Calculated properties

r2SCAN gives TcSn15Ge32Si16 (P-4, #81) (remark: the magnetic order is undecided) a net magnetic moment of 0.0 μB/atom.
r2SCAN+rVV10 gives Ra3SnSi3Se (Pnma) a net magnetic moment of 0.0 μB/atom.
r2SCAN+rVV10 predicts that PbZr2SnSe2S4 (Pmn21, #31) has a net magnetic moment of 0.0 μB/atom.
r2SCAN predicts that YSiTe3 (R-3, #148) has a net magnetic moment of 0.0 μB/atom.
r2SCAN gives Mg3N2 (Ia-3, #206) a net magnetic moment of 0.0 μB/atom.
r2SCAN gives MnHf4N5 (I4/m, #87) a net magnetic moment of 0.0 μB/atom.
r2SCAN gives Fe7Ni16B6 (F-43m, #216) a net magnetic moment of 0.9 μB/atom.
r2SCAN gives Lu2TiO5 (Cmcm) a net magnetic moment of 0.0 μB/atom.
r2SCAN+rVV10 gives Mg3Tl2Sn3As8 (P-42m, #111) a net magnetic moment of 0.0 μB/atom.
r2SCAN predicts that SrSiO3 (P63/mmc) has a net magnetic moment of 0.0 μB/atom.
r2SCAN+U gives ZnFe2O4 (R-3) a net magnetic moment of 0.0 μB/atom.
r2SCAN predicts that Cr2CN (P-6m2, #187) (remark: the magnetic order is undecided) has a net magnetic moment of 0.1 μB/atom.
r2SCAN predicts that U2SbN2 (I4/mmm, #139) has a net magnetic moment of 0.6 μB/atom.
r2SCAN predicts that CdBeTe2 (Pna21, #33) has a net magnetic moment of 0.0 μB/atom.
r2SCAN+rVV10 gives ZnPd3F8 (Cmmm) a net magnetic moment of 0.0 μB/atom.
r2SCAN predicts that ReIr (P-6m2, #187) has a net magnetic moment of 0.0 μB/atom.
r2SCANh predicts that MgHg3Se4 (P-43m, #215) has a net magnetic moment of 0.0 μB/atom.
r2SCAN gives Fe3InTe3 (P21/m, #11) (remark: the magnetic order is undecided) a net magnetic moment of 1.3 μB/atom.
r2SCAN gives CuAsTe (Pnma) a net magnetic moment of 0.0 μB/atom.
r2SCANh gives Rb4La4Ta6ReSbO28 (Cm, #8) a net magnetic moment of 0.0 μB/atom.
r2SCAN gives LaIrO (Cmcm, #63) a net magnetic moment of 0.0 μB/atom.
HSE06 gives Na2ScGaSe4 (P2/m, #10) a net magnetic moment of 0.0 μB/atom.
HSE06+D3 gives B5AsP4 (R3m, #160) a net magnetic moment of 0.0 μB/atom.
r2SCAN+rVV10 predicts that CsAgThTe3 (Cmcm, #63) has a net magnetic moment of 0.0 μB/atom.
r2SCAN predicts that antifluorite Mg2Ge (Fm-3m) has a net magnetic moment of 0.0 μB/atom.
r2SCAN+rVV10 predicts that NaLiTiCl6 (R-3) has a net magnetic moment of 0.0 μB/atom.
r2SCAN+rVV10 gives ScZr3Si4Te4 (P4mm, #99) a net magnetic moment of 0.0 μB/atom.
HSEsol gives BiCu16Zn7AlSi7Te32 (Cm) a net magnetic moment of 0.0 μB/atom.
r2SCAN+rVV10 gives zincblende InN a net magnetic moment of 0.0 μB/atom.
r2SCAN predicts that BaYGe (Pnma) has a net magnetic moment of 0.3 μB/atom.
r2SCAN+U predicts that Co4B6O13 (I-43m, #217) has a net magnetic moment of 0.0 μB/atom.
r2SCAN gives LuAu3O6 (P-3m1, #164) a net magnetic moment of 0.0 μB/atom.